Computed values

## pristine Co(0001), reaction [C2H5O]* + MoCl5 → Cl* + [C2H5O]MoCl4* at a full inhibitor layer of ethanol (bound by EtOH → C2H5O* + ½ H2; 5.4 per nm²), less one molecule per cell,, 1.47 nm² cell
rev-vdW-DF2//r2SCAN+rVV10 results
remark: not checked against measurements; its electronic state is in doubt; the reference layer relaxed to a lower form
reaction energy (from the separated reactants to the adsorbed products): -3.57 eV

## a-SiO2 with an OH site density of 4.1 sites/nm², reaction O-[C3H9Si]* + Co(iPr-amd)2 → O-Co(iPr-amd)* + [C3H9Si]iPr-amd (Co(iPr-amd)2 = bis(N,N'-diisopropylacetamidinato)cobalt) at a full inhibitor layer of (dimethylamino)trimethylsilane (bound by SiMe3(NMe2) + H* → SiC3H9* + C2H7N; 2.8 per nm²), 1.45 nm² cell
optB88-vdW//r2SCAN+rVV10 results
remark: not checked against measurements; one patch of a glass that a learned potential made; the slab has a lower form
reaction energy (from the separated reactants to the adsorbed products): 1.30 eV

## a-Al2O3 with an OH site density of 7.2 sites/nm², reaction C8H11O2Si* + H* → C6H6 + C2H6O2Si* at a full inhibitor layer of trimethoxy(phenyl)silane (bound by SiPh(OMe)3 + H* → SiC8H11O2* + CH4O; 1.8 per nm²), 1.11 nm² cell
r2SCAN+rVV10 results
remark: this method missed its lab check on layers' densities and losses; one patch of a glass that a learned potential made; the gaseous product is hardly bound there; the slab has a lower form
reaction energy (to the adsorbed products): 1.38 eV

## hydroxylated m-ZrO2(-111) with 4.5 bridging OH/nm², reaction O-H* + MoO2(acac)2 → O-MoO(OH)(acac)2* (MoO2(acac)2 = bis(acetylacetonato)dioxomolybdenum), 1.33 nm² cell
r2SCAN+rVV10 results
remark: not checked against measurements; other bonds change too
reaction energy (from the separated reactants to the adsorbed products, with the surface annealed): -2.03 eV